Relaxed structures from a DFT study of one triplet O2 molecule in amorphous Sc2O3

They can include metastable forms, forms that only their symmetry keeps from distorting, and reference structures, such as a clean host or a free molecule. Many lattices were held, and may come from another functional. Learned potentials proposed many of the starting structures, and made any amorphous part.

A cell of the film with one added O2 (65 O and 42 Sc atoms, net moment 2 μB), relaxed in r2SCAN+rVV10:
107
Lattice="10.5868 -0.1743 -0.2127 -0.1764 10.6296 -0.2888 -0.2137 -0.2907 10.9899" pbc="T T T"
O 7.745 8.088 -0.196
O 2.218 1.632 -0.054
O 10.136 1.967 -0.134
Sc 1.325 5.763 0.04
Sc 6.71 5.881 0.188
Sc 5.458 10.404 0.203
O 7.684 3.967 0.602
O 2.41 4.129 0.566
Sc 3.935 7.598 0.637
O 10.379 4.466 0.807
O 6.964 1.212 1.138
O 4.932 3.315 1.071
O 9.596 7.138 1.082
Sc 2.598 -0.048 1.159
Sc 0.959 2.837 1.433
O 9.175 9.942 1.412
O 5.067 6.109 1.548
O 2.439 6.439 1.617
O 5.742 8.932 1.675
O 10.37 6.462 1.831
Sc 7.719 8.501 1.785
O 4.391 0.675 1.99
O 7.586 6.331 2.062
Sc 8.741 4.434 2.198
Sc 3.626 4.699 2.205
O 2.976 8.916 2.186
Sc 8.635 1.322 2.381
O 1.487 0.945 2.607
Sc 5.673 2.177 2.623
O 9.971 2.751 2.651
O 7.45 3.001 3.204
O 1.905 3.72 3.154
Sc 4.401 9.917 3.242
Sc 5.868 6.837 3.338
Sc 0.036 10.291 3.329
Sc 2.168 7.377 3.419
O 0.378 8.417 3.354
O 4.49 3.324 3.678
O 7.714 8.223 3.841
O 3.94 6.039 3.955
Sc 9.612 6.972 3.967
O 9.061 0.357 4.068
Sc 2.638 2.054 4.058
O 9.104 4.984 4.098
O 6.037 0.631 4.366
O 5.153 8.486 4.428
Sc 0.328 3.98 4.515
O 0.903 6.058 4.453
O 3.424 0.296 4.921
O 6.427 5.66 4.915
Sc 7.637 3.855 5.046
Sc 6.902 9.71 5.109
O 1.047 2.071 5.237
Sc 4.546 4.619 5.34
O 2.5 8.063 5.393
O 0.303 10.035 5.514
O 9.154 2.757 5.662
Sc 9.965 0.94 5.817
O 3.444 3.005 5.831
O 9.353 7.381 5.799
Sc 4.93 1.519 5.987
Sc 4.406 7.652 6.199
Sc 2.171 9.927 6.24
O 6.055 3.324 6.318
Sc 1.534 6.378 6.341
Sc 7.51 6.74 6.358
O 0.902 4.407 6.556
O 8.581 -0.306 6.747
O 6.33 8.355 6.669
O 3.474 5.85 6.773
O 8.409 4.924 7.028
Sc 9.867 8.871 7.082
O 5.981 0.384 7.222
Sc 2.137 2.69 7.243
Sc 9.954 3.548 7.321
O 3.309 0.957 7.5
O 5.891 6.033 7.702
O 3.52 8.749 7.671
O 0.604 7.305 7.846
O 0.214 1.903 7.949
O 8.397 7.675 8.143
O 1.042 9.879 8.059
Sc 6.768 4.215 8.155
Sc 7.655 0.315 8.454
Sc 4.572 -0.19 8.617
Sc 9.526 6.138 8.685
O 2.899 3.733 8.75
Sc 4.033 5.502 8.814
O 7.633 2.359 9.021
Sc 6.523 7.766 8.96
O 9.138 10.046 8.987
O -0.12 4.535 9.337
Sc 1.752 8.345 9.285
O 6.174 9.756 9.298
O 7.903 5.233 9.616
Sc 0.46 0.712 9.721
O 5.368 4.07 9.684
O 2.596 6.511 9.945
O 4.76 1.125 10.135
O 5.159 6.792 10.115
Sc 9.069 3.419 10.292
Sc 3.389 2.713 10.421
O -0.023 7.204 10.355
Sc 9.395 8.767 10.536
O 3.465 9.195 10.509
Sc 6.207 2.424 10.707
O 0.73 9.604 10.676

A cell of the film with one added O2 (65 O and 42 Sc atoms, net moment 2 μB), relaxed in r2SCAN+rVV10:
107
Lattice="10.5868 -0.1743 -0.2127 -0.1764 10.6296 -0.2888 -0.2137 -0.2907 10.9899" pbc="T T T"
O 7.746 7.962 -0.118
O 10.042 1.902 0.097
Sc 1.298 5.808 0.148
Sc 5.52 10.404 0.176
Sc 6.875 6.003 0.269
O 2.439 4.134 0.548
O 7.663 4.023 0.637
Sc 3.983 7.6 0.639
Sc 2.639 -0.026 0.999
O 7.037 1.236 1.02
O 10.385 4.534 0.978
O 4.907 3.276 1.054
O 9.109 9.871 1.233
Sc 1.091 2.843 1.468
O 5.21 6.157 1.642
O 2.515 6.409 1.678
O 5.727 8.916 1.681
O 4.451 0.644 1.825
Sc 8.927 1.217 1.831
Sc 7.737 8.555 1.848
O 2.906 8.925 2.049
O 7.945 6.431 2.116
Sc 3.718 4.705 2.162
Sc 8.713 4.423 2.275
O 1.59 1.029 2.433
Sc 5.692 2.216 2.672
O 10.057 2.74 2.688
O 0.252 8.273 3.103
O 7.447 3.081 3.176
O 2.039 3.666 3.177
Sc 4.23 9.969 3.157
Sc 5.883 6.941 3.42
Sc 2.107 7.36 3.416
Sc 0.58 10.21 3.426
O 4.716 3.705 3.613
O 7.002 0.349 3.685
O 9.673 0.659 3.699
Sc 9.534 6.931 3.882
O 7.67 8.219 3.93
Sc 2.77 1.979 4.093
O 4.021 6.314 4.133
O 9.167 4.919 4.162
O 4.74 1.208 4.332
O 0.925 6.007 4.406
O 2.644 -0.165 4.54
Sc 0.416 3.956 4.52
O 5.079 8.718 4.487
O 7.198 0.963 4.868
O 6.515 5.683 4.91
Sc 7.658 3.792 5.026
O 1.14 2.039 5.299
Sc 4.605 4.714 5.344
Sc 6.828 9.574 5.294
O 2.357 8.001 5.437
O 0.188 9.903 5.51
O 9.135 2.681 5.723
Sc 9.992 0.898 5.753
O 3.476 3.097 5.805
O 9.397 7.29 5.782
Sc 4.292 7.63 6.119
Sc 4.982 1.734 6.212
Sc 2.098 9.884 6.207
O 6.094 3.408 6.383
Sc 1.438 6.353 6.358
Sc 7.563 6.653 6.394
O 8.44 10.268 6.47
O 0.857 4.375 6.583
O 6.282 8.235 6.722
O 3.409 5.878 6.818
O 8.453 4.899 7.09
Sc 9.859 8.808 7.073
O 6.024 0.323 7.209
Sc 2.115 2.683 7.183
O 3.363 0.912 7.325
Sc 9.922 3.474 7.38
O 3.459 8.743 7.64
O 5.895 5.967 7.732
O 0.227 1.841 7.939
O 0.598 7.278 7.95
O 1.02 9.89 8.018
Sc 6.796 4.211 8.214
O 8.427 7.632 8.199
Sc 7.686 0.31 8.477
Sc 4.597 -0.245 8.594
O 2.886 3.708 8.697
Sc 4.023 5.475 8.818
Sc 9.573 6.08 8.758
Sc 6.518 7.701 8.954
O 9.117 10.027 9.015
O 7.717 2.359 9.056
Sc 1.895 8.366 9.19
O 6.198 9.697 9.262
O -0.111 4.453 9.418
O 5.315 3.991 9.625
Sc 0.424 0.647 9.688
O 7.918 5.203 9.657
O 4.788 1.13 10.04
O 2.586 6.531 9.991
O 5.18 6.739 10.142
Sc 3.395 2.719 10.362
Sc 9.079 3.447 10.404
O 3.54 9.2 10.398
Sc 9.396 8.624 10.495
O -0.229 7.016 10.616
O 0.766 9.506 10.577
Sc 6.191 2.46 10.717
O 1.971 1.353 10.804

A cell of the film with one added O2 (65 O and 42 Sc atoms, net moment 2 μB), relaxed in r2SCAN+rVV10:
107
Lattice="10.5868 -0.1743 -0.2127 -0.1764 10.6296 -0.2888 -0.2137 -0.2907 10.9899" pbc="T T T"
Sc 6.378 2.743 -0.206
O 2.153 1.657 -0.075
O 7.764 7.988 -0.128
O 10.043 1.947 0.061
Sc 1.289 5.819 0.096
Sc 5.439 10.429 0.209
Sc 6.836 5.987 0.254
O 2.413 4.162 0.579
Sc 3.962 7.595 0.639
O 7.639 4.026 0.681
O 10.353 4.632 0.877
Sc 2.565 -0.023 1.117
O 4.887 3.287 1.134
O 6.971 1.196 1.16
O 9.181 9.914 1.316
Sc 0.989 2.904 1.463
O 5.175 6.12 1.607
O 2.483 6.445 1.636
O 5.699 8.93 1.672
Sc 7.71 8.577 1.826
O 4.361 0.67 1.997
Sc 8.814 1.347 2.112
O 7.859 6.46 2.1
Sc 8.77 4.46 2.229
Sc 3.68 4.688 2.236
O 2.878 8.947 2.195
O 1.459 0.935 2.591
Sc 5.718 2.141 2.686
O 10.033 2.838 2.651
O 0.16 8.218 3.003
O 7.492 2.967 3.219
O 1.976 3.711 3.163
Sc 4.344 9.889 3.21
Sc 0.052 10.171 3.24
Sc 5.875 6.859 3.397
Sc 2.049 7.359 3.384
O 4.547 3.318 3.726
O 9.194 0.432 3.881
Sc 9.453 6.968 3.883
O 7.634 8.29 3.881
O 3.951 6.063 3.986
Sc 2.64 2.028 4.059
O 9.076 5.01 4.107
O 5.944 0.604 4.366
O 0.851 6.071 4.434
Sc 0.358 4.002 4.524
O 5.091 8.492 4.453
O 3.433 0.29 4.93
O 6.458 5.636 4.914
Sc 7.684 3.816 5.057
Sc 6.761 9.663 5.238
O 1.125 1.99 5.307
O 9.489 2.909 5.42
Sc 4.535 4.62 5.374
O 2.409 8.089 5.362
O 0.271 9.974 5.366
Sc 9.926 0.908 5.711
O 7.599 1.665 5.774
O 3.417 3.007 5.836
O 9.321 7.303 5.781
Sc 4.883 1.533 6.035
Sc 4.297 7.658 6.178
Sc 2.105 9.972 6.211
Sc 1.46 6.388 6.341
O 5.948 3.39 6.372
Sc 7.487 6.662 6.41
O 8.41 10.12 6.429
O 0.927 4.429 6.601
O 6.246 8.259 6.722
O 3.428 5.887 6.793
O 8.009 1.883 7.007
O 8.373 4.831 7.034
Sc 9.827 8.794 7.06
O 5.905 0.261 7.219
Sc 2.107 2.684 7.244
Sc 9.939 3.509 7.303
O 3.3 0.963 7.514
O 3.417 8.758 7.678
O 5.889 5.963 7.764
O 0.574 7.282 7.911
O 0.175 1.872 7.954
O 0.975 9.9 8
Sc 6.728 4.144 8.206
O 8.389 7.627 8.183
Sc 7.643 0.28 8.466
Sc 4.529 -0.209 8.651
O 2.86 3.74 8.757
Sc 4.011 5.481 8.834
Sc 9.539 6.093 8.755
Sc 6.499 7.73 8.971
O 9.09 10.042 9.015
Sc 1.821 8.378 9.212
O 7.581 2.313 9.257
O 6.144 9.714 9.319
O -0.15 4.469 9.359
O 7.887 5.181 9.636
Sc 0.392 0.694 9.724
O 5.296 4.013 9.694
O 2.582 6.553 9.963
O 4.732 1.117 10.164
O 5.162 6.772 10.152
Sc 3.368 2.733 10.422
Sc 9.043 3.444 10.37
O -0.188 7.092 10.535
Sc 9.391 8.676 10.516
O 3.465 9.204 10.501
O 0.736 9.562 10.605

A cell of the film with one added O2 (65 O and 42 Sc atoms, net moment 2 μB), relaxed in r2SCAN+rVV10:
107
Lattice="10.5868 -0.1743 -0.2127 -0.1764 10.6296 -0.2888 -0.2137 -0.2907 10.9899" pbc="T T T"
O 2.166 1.65 -0.073
O 7.77 7.991 -0.129
O 10.075 1.967 0.004
Sc 1.286 5.82 0.099
Sc 5.44 10.429 0.208
Sc 6.832 5.985 0.251
O 2.406 4.16 0.574
Sc 3.962 7.595 0.638
O 7.637 4.026 0.678
O 10.348 4.634 0.879
Sc 2.567 -0.029 1.122
O 4.882 3.291 1.13
O 6.963 1.201 1.163
O 9.17 9.926 1.336
Sc 0.985 2.892 1.452
O 5.172 6.12 1.604
O 2.48 6.443 1.637
O 5.704 8.932 1.673
Sc 7.709 8.571 1.826
O 4.359 0.67 2.001
O 7.857 6.455 2.097
Sc 8.771 1.35 2.185
Sc 8.767 4.458 2.223
Sc 3.672 4.689 2.232
O 2.888 8.941 2.193
O 1.456 0.926 2.594
O 10.026 2.823 2.64
Sc 5.704 2.144 2.68
O 0.164 8.225 3.004
O 7.492 2.949 3.224
O 1.969 3.704 3.158
Sc 4.348 9.888 3.214
Sc 0.044 10.174 3.251
Sc 5.872 6.856 3.396
Sc 2.053 7.362 3.383
O 4.543 3.326 3.721
O 9.171 0.418 3.919
Sc 9.46 6.963 3.879
O 7.638 8.282 3.884
O 3.949 6.064 3.985
Sc 2.638 2.024 4.057
O 9.078 5.003 4.101
O 5.948 0.604 4.365
O 0.853 6.069 4.428
Sc 0.358 3.999 4.518
O 5.095 8.49 4.452
O 3.432 0.286 4.931
O 6.458 5.633 4.91
Sc 7.685 3.817 5.06
Sc 6.773 9.664 5.233
O 1.123 1.99 5.302
O 9.489 2.909 5.421
Sc 4.534 4.619 5.372
O 2.412 8.087 5.362
O 0.274 9.975 5.372
Sc 9.937 0.91 5.736
O 7.597 1.664 5.78
O 3.42 3.002 5.83
O 9.334 7.297 5.776
Sc 4.885 1.529 6.034
Sc 4.303 7.655 6.181
Sc 2.111 9.968 6.21
Sc 1.458 6.392 6.338
O 5.948 3.388 6.369
Sc 7.492 6.667 6.403
O 8.413 10.119 6.437
O 0.932 4.43 6.592
O 6.25 8.262 6.717
O 3.424 5.886 6.792
O 8.012 1.88 7.008
O 8.37 4.83 7.028
Sc 9.832 8.791 7.06
O 5.908 0.263 7.221
Sc 2.111 2.684 7.24
Sc 9.947 3.523 7.302
O 3.301 0.962 7.513
O 3.421 8.755 7.678
O 5.883 5.968 7.756
O 0.177 1.878 7.948
O 0.575 7.281 7.914
O 0.979 9.898 7.999
Sc 6.724 4.15 8.203
O 8.386 7.626 8.17
Sc 7.646 0.278 8.473
Sc 4.531 -0.21 8.651
O 2.859 3.739 8.754
Sc 4.008 5.484 8.833
Sc 9.535 6.104 8.767
Sc 6.502 7.729 8.969
O 9.095 10.04 9.021
Sc 1.82 8.378 9.215
O 7.575 2.317 9.254
O 6.147 9.713 9.32
O -0.15 4.481 9.356
O 7.881 5.189 9.63
Sc 0.398 0.701 9.722
O 5.295 4.019 9.694
O 2.581 6.553 9.964
O 5.163 6.774 10.149
O 4.735 1.117 10.162
Sc 3.367 2.733 10.42
Sc 9.043 3.446 10.364
O -0.191 7.1 10.544
Sc 9.396 8.692 10.534
O 3.466 9.203 10.5
O 0.738 9.564 10.608
Sc 6.165 2.453 10.78

A cell of the film with one added O2 (65 O and 42 Sc atoms, net moment 2 μB), relaxed in r2SCAN+rVV10:
107
Lattice="10.6758 -0.2415 -0.0293 -0.237 10.7032 0.0977 -0.0267 0.1003 10.9111" pbc="T T T"
Sc 9.001 8.564 0.144
Sc 8.224 1.512 0.204
Sc 3.296 2.119 0.169
Sc 6.32 4.052 0.209
O 9.495 10.415 0.42
Sc 5.532 10.086 0.524
Sc 9.046 5.537 0.602
O 2.555 3.868 0.844
O 1.478 1.074 0.892
O 2.184 7.07 0.995
Sc 6.173 7.101 0.973
O 8.147 3.648 1.06
Sc 3.514 5.603 1.322
Sc 2.545 10.175 1.413
O 0.009 4.889 1.459
O 7.283 8.797 1.511
O 6.505 0.956 1.558
O 9.777 7.261 1.619
O 5.488 3.894 2.141
O 8.973 1.298 2.19
O 3.675 1.648 2.152
O 7.496 6.018 2.155
O 4.289 9.41 2.163
Sc 0.037 0.456 2.331
Sc 9.563 3.171 2.427
Sc 0.89 6.641 2.539
O 4.891 6.624 2.504
Sc 2.385 3.136 2.795
O 2.288 5.19 2.939
Sc 7.443 10.463 3.022
Sc 5.412 2.036 3.05
Sc 8.572 7.591 3.142
O 1.521 10.242 3.134
O 0.579 2.417 3.249
O 9.182 9.537 3.337
Sc 6.114 5.304 3.563
Sc 4.294 8.179 3.743
O 2.25 7.457 4.003
O 10.176 6.763 4.138
O 6.879 1.053 4.255
O 9.062 3.632 4.285
O 3.465 3.591 4.436
O 6.34 9.039 4.391
Sc 2.552 -0.008 4.808
O 4.387 1.136 4.842
O 7.598 6.346 4.822
Sc 2.825 5.48 4.885
O 6.107 3.708 4.992
O 4.804 6.374 5.207
Sc 0.245 2.929 5.253
O 0.798 4.905 5.331
Sc 9.324 5.312 5.405
Sc 7.767 2.393 5.532
Sc 0.851 7.737 5.521
O 3.784 9.277 5.485
O 9.492 1.393 5.679
Sc 5.503 10.548 5.696
O 1.625 1.557 5.774
O 0.828 9.655 5.785
Sc 4.38 2.817 6.021
Sc 7.305 8.115 5.993
Sc 6.349 5.154 6.639
O 2.299 6.716 6.557
O 8.57 9.479 6.585
Sc 10.489 -0.019 6.671
O 8.22 4.034 6.836
O 10.248 6.316 6.949
Sc 3.977 7.742 6.915
O 6.722 1.133 6.984
O 2.94 4.054 7.137
O 5.9 8.937 7.284
Sc 1.136 5.222 7.45
O 0.279 3.351 7.455
O 7.465 6.669 7.455
O 5.443 3.684 7.628
Sc 2.048 2.235 7.689
O 3.951 1.297 7.762
O 4.958 6.256 7.971
O 0.767 8.474 7.993
O 1.337 0.413 8.24
O 10.334 8.768 8.22
Sc 7.58 10.353 8.253
O 9.414 0.82 8.445
Sc 9.153 3.049 8.527
Sc 9.119 6.593 8.644
O 3.147 8.438 8.616
Sc 5.782 1.946 8.747
Sc 4.008 4.755 8.89
Sc 6.239 7.529 8.973
Sc 2.865 10.325 9.018
O 8.03 8.617 9.268
O 9.811 4.807 9.426
O 2.012 5.564 9.354
O 1.882 2.618 9.643
O 7.383 2.95 9.637
O 6.835 0.41 9.816
Sc 0.408 0.942 10.033
Sc 1.66 7.653 10.045
O 4.768 3.154 10.107
O 10.279 7.226 10.159
O 7.464 6.317 10.353
O 10.033 2.43 10.467
Sc 0.814 4.175 10.545
O 5.378 8.428 10.498
O 1.592 9.624 10.546
O 4.046 0.352 10.589
O 4.921 5.686 10.77

A cell of the film with one added O2 (65 O and 42 Sc atoms, net moment 2 μB), relaxed in r2SCAN+rVV10:
107
Lattice="10.6758 -0.2415 -0.0293 -0.237 10.7032 0.0977 -0.0267 0.1003 10.9111" pbc="T T T"
Sc 3.234 2.12 0.11
Sc 9.073 8.603 0.115
O 9.585 -0.162 0.208
Sc 8.168 1.525 0.229
Sc 6.187 3.998 0.26
Sc 5.553 10.077 0.478
Sc 8.861 5.361 0.591
O 1.451 1.056 0.847
O 1.994 6.64 0.803
O 2.515 3.807 0.883
Sc 6.129 7.101 0.935
O 8.002 3.545 1.163
O 0.474 9.272 1.257
Sc 3.514 5.498 1.37
O 9.636 7.054 1.425
O -0.104 4.802 1.499
O 7.268 8.77 1.488
O 6.509 0.935 1.557
Sc 2.663 10.325 1.594
O 3.709 1.601 2.086
O 7.387 5.947 2.137
O 8.983 1.241 2.219
O 5.331 3.887 2.161
O 1.173 8.663 2.178
O 4.355 9.423 2.192
Sc 0.032 0.433 2.34
Sc 9.519 3.119 2.487
Sc 0.822 6.482 2.475
O 4.852 6.622 2.488
Sc 2.372 3.036 2.818
O 2.247 5.093 2.969
Sc 8.542 7.501 3.047
Sc 7.444 10.409 3.002
Sc 5.411 2.007 3.073
O 0.543 2.416 3.285
O 9.209 9.45 3.257
O 1.635 10.611 3.361
Sc 6.061 5.292 3.582
Sc 4.289 8.14 3.74
O 2.316 7.389 3.985
O 10.162 6.73 4.064
O 6.904 1.034 4.242
O 9.056 3.619 4.338
O 6.426 9.022 4.395
O 3.431 3.503 4.46
O 7.607 6.333 4.797
O 4.416 1.112 4.864
Sc 2.822 5.423 4.879
O 6.111 3.676 4.982
Sc 2.609 -0.005 5.057
O 4.821 6.302 5.182
Sc 0.208 2.91 5.286
O 0.767 4.903 5.336
Sc 9.329 5.325 5.418
Sc 0.88 7.707 5.466
O 3.86 9.243 5.481
Sc 7.776 2.364 5.558
O 9.486 1.33 5.678
Sc 5.56 10.513 5.679
O 1.54 1.513 5.896
Sc 4.403 2.798 6.044
Sc 7.412 8.123 5.989
O 0.923 9.555 6.006
O 2.327 6.679 6.513
Sc 6.374 5.16 6.638
Sc 10.539 -0.05 6.737
O 8.704 9.398 6.711
O 8.221 4.047 6.845
O 10.314 6.435 6.927
Sc 3.99 7.719 6.882
O 6.704 1.123 6.99
O 2.933 4.022 7.119
O 5.971 8.945 7.256
Sc 1.141 5.245 7.42
O 7.527 6.672 7.437
O 0.238 3.404 7.486
O 5.454 3.687 7.624
O 3.908 1.306 7.734
Sc 2.016 2.262 7.734
O 4.993 6.275 7.96
Sc 7.623 10.384 8.253
O 1.313 0.368 8.397
O 9.403 0.939 8.423
O 3.027 8.477 8.446
Sc 9.121 3.179 8.577
Sc 9.22 6.813 8.604
Sc 5.757 1.93 8.772
Sc 4.019 4.773 8.851
Sc 6.295 7.554 8.943
Sc 2.902 10.336 9.015
O 2.05 5.554 9.261
O 8.041 8.649 9.277
O 9.817 5.025 9.504
O 1.799 2.707 9.649
O 7.333 2.994 9.659
O 6.857 0.429 9.801
O -0.169 8.048 9.775
Sc 1.772 7.628 9.92
Sc 0.274 1.136 10.022
O 4.701 3.172 10.068
O 7.439 6.365 10.345
O 5.332 8.425 10.44
O 4.164 0.467 10.512
O 9.972 2.597 10.481
Sc 0.835 4.324 10.594
O 2.134 9.452 10.721
O 4.887 5.663 10.777

A cell of the film with one added O2 (65 O and 42 Sc atoms, net moment 2 μB), relaxed in r2SCAN+rVV10:
107
Lattice="10.6758 -0.2415 -0.0293 -0.237 10.7032 0.0977 -0.0267 0.1003 10.9111" pbc="T T T"
Sc 8.999 8.445 0.081
Sc 8.236 1.438 0.228
Sc 3.236 1.959 0.336
Sc 6.2 3.869 0.341
O 9.433 10.34 0.35
Sc 5.495 10.033 0.548
Sc 8.916 5.318 0.607
O 2.58 3.885 0.829
O 2.277 7.354 0.789
O 1.532 0.796 0.973
Sc 6.144 7.04 0.98
O 8.088 3.484 1.108
Sc 3.391 5.746 1.224
Sc 2.377 9.638 1.157
O -0.049 4.752 1.356
O 9.624 7.049 1.482
O 7.243 8.729 1.538
O 6.479 0.912 1.588
Sc 10.649 -0.118 2.148
O 4.233 9.352 2.097
O 9.04 1.178 2.191
O 5.548 3.832 2.243
O 7.381 5.903 2.16
O 0.781 9.093 2.166
O 3.679 1.864 2.28
Sc 0.859 7.093 2.436
Sc 9.612 3.078 2.451
O 4.797 6.629 2.506
Sc 2.425 3.367 2.834
O 2.179 5.443 2.83
Sc 7.429 10.42 3.043
Sc 5.451 2.02 3.114
Sc 8.508 7.489 3.082
O 0.663 2.6 3.277
O 9.083 9.413 3.42
Sc 6.006 5.297 3.612
O 2.567 10.624 3.604
O 1.625 0.282 3.738
Sc 4.332 8.287 3.775
O 2.298 7.671 4.026
O 10.21 6.817 4.101
O 6.988 1.076 4.291
O 9.119 3.66 4.314
O 3.635 3.94 4.377
O 6.315 9.093 4.403
Sc 2.805 5.725 4.755
O 7.632 6.362 4.785
O 4.515 1.242 4.942
O 6.165 3.749 5.08
Sc 0.33 3.001 5.242
O 4.818 6.535 5.211
O 0.85 4.963 5.359
Sc 9.394 5.374 5.378
Sc 0.855 7.86 5.515
Sc 7.848 2.43 5.552
O 3.908 9.36 5.628
O 9.617 1.426 5.704
Sc 2.834 0.197 5.841
O 2.018 2.019 5.759
Sc 5.635 10.612 5.753
O 0.916 9.74 5.939
Sc 4.283 2.973 5.989
Sc 7.31 8.097 5.966
O 2.314 6.794 6.515
O 8.583 9.41 6.631
Sc 10.366 -0.075 6.721
Sc 6.427 5.094 6.715
O 8.283 4.063 6.883
Sc 4.058 7.724 6.903
O 6.841 1.148 7.035
O 10.326 6.459 6.955
O 2.966 4.114 7.29
O 5.96 8.952 7.324
Sc 1.208 5.305 7.426
O 7.486 6.668 7.425
O 3.92 1.146 7.587
O 0.305 3.441 7.55
O 5.427 3.648 7.665
Sc 2.009 2.373 7.798
O 1.373 0.443 8.024
O 4.99 6.24 8.019
Sc 7.569 10.309 8.3
O 9.453 0.752 8.46
O 3.05 8.486 8.473
Sc 9.159 3.046 8.585
Sc 9.131 6.59 8.617
Sc 5.811 1.928 8.752
Sc 4.062 4.739 8.979
Sc 6.286 7.531 8.983
Sc 2.882 10.347 8.982
O 8.051 8.602 9.226
O 2.022 5.573 9.392
O 9.761 4.826 9.507
O 7.374 2.909 9.646
O 6.812 0.374 9.835
O 1.855 2.444 9.758
O 10.363 7.486 9.845
Sc 1.654 7.667 9.789
Sc 0.424 0.826 9.991
O 4.714 3.006 10.146
O 1.461 9.681 10.231
O 7.517 6.403 10.356
O 10.034 2.355 10.457
O 5.333 8.371 10.488
O 4.003 0.243 10.594
Sc 0.792 4.13 10.569
O 4.949 5.58 10.819

A cell of the film with one added O2 (65 O and 42 Sc atoms, net moment 2 μB), relaxed in r2SCAN+rVV10:
107
Lattice="10.6758 -0.2415 -0.0293 -0.237 10.7032 0.0977 -0.0267 0.1003 10.9111" pbc="T T T"
Sc 3.301 2.164 0.137
O 9.646 -0.146 0.219
Sc 8.192 1.551 0.2
Sc 6.216 4.088 0.194
Sc 9.078 8.638 0.223
Sc 8.878 5.35 0.53
Sc 5.562 10.053 0.474
O 1.455 1.114 0.926
O 2.487 3.833 0.874
O 2.017 6.855 0.922
Sc 6.059 7.106 0.921
O 8.011 3.569 1.154
Sc 3.445 5.54 1.328
O 9.642 7.025 1.413
O 7.147 8.789 1.445
O -0.09 4.798 1.469
Sc 2.671 10.322 1.519
O 6.521 0.923 1.559
O 3.701 1.617 2.123
O 5.347 3.899 2.124
O 9.011 1.266 2.219
O 7.345 5.992 2.179
O 4.327 9.384 2.161
Sc 0.136 0.516 2.348
O 4.788 6.612 2.441
Sc 9.517 3.144 2.489
Sc 0.756 6.51 2.464
O 9.281 9.321 2.55
Sc 2.355 3.071 2.804
Sc 7.473 10.461 2.912
O 2.204 5.117 2.971
Sc 5.42 2.038 3.066
Sc 8.441 7.457 3.053
O 0.55 2.417 3.331
O 1.615 10.322 3.264
Sc 5.975 5.304 3.582
Sc 4.033 8.063 3.657
O 2.114 7.451 3.913
O 10.067 6.655 4.037
O 6.935 1.054 4.207
O 9.043 3.571 4.35
O 6.854 9.081 4.41
O 3.407 3.504 4.455
O 9.764 9.087 4.579
O 10.015 10.368 4.681
O 4.45 1.098 4.875
Sc 2.746 5.391 4.892
O 7.524 6.276 4.882
O 6.073 3.677 4.972
O 4.669 6.342 5.07
Sc 2.398 10.677 5.064
Sc 0.19 2.896 5.334
O 0.719 4.872 5.369
Sc 9.306 5.289 5.416
O 3.959 9.221 5.364
Sc 0.794 7.772 5.483
Sc 7.737 2.374 5.577
Sc 5.648 10.477 5.623
O 9.443 1.417 5.946
O 1.563 1.502 5.879
Sc 4.389 2.792 6.038
Sc 7.543 8.109 6.066
O 1.21 9.519 6.212
O 2.267 6.717 6.473
Sc 6.388 5.163 6.635
Sc 10.629 -0.089 6.815
O 8.205 4.045 6.845
O 10.274 6.46 6.903
Sc 3.929 7.754 6.852
O 6.718 1.077 6.989
O 8.881 9.241 7.009
O 2.916 4.065 7.106
O 6.041 8.938 7.214
Sc 1.119 5.288 7.447
O 0.268 3.426 7.548
O 7.515 6.644 7.507
O 5.452 3.686 7.607
Sc 2.042 2.273 7.738
O 3.916 1.339 7.774
O 4.95 6.285 7.882
Sc 7.652 10.353 8.325
O 1.323 0.41 8.397
O 9.412 0.917 8.519
O 3.048 8.479 8.493
Sc 9.128 3.155 8.553
Sc 9.232 6.908 8.594
Sc 5.764 1.937 8.751
Sc 3.993 4.801 8.844
Sc 6.239 7.514 8.949
Sc 2.884 10.333 9.076
O 2.018 5.588 9.298
O 7.955 8.589 9.428
O 9.793 5.055 9.489
O 7.351 2.998 9.648
O 1.852 2.683 9.668
O 6.853 0.438 9.814
O 10.464 7.832 9.812
Sc 1.744 7.726 10.003
Sc 0.335 1.114 10.051
O 4.73 3.199 10.054
O 7.267 6.184 10.39
O 5.262 8.423 10.415
O 9.991 2.598 10.473
O 4.146 0.471 10.563
Sc 0.818 4.286 10.553
O 4.771 5.687 10.727
O 1.905 9.581 10.726
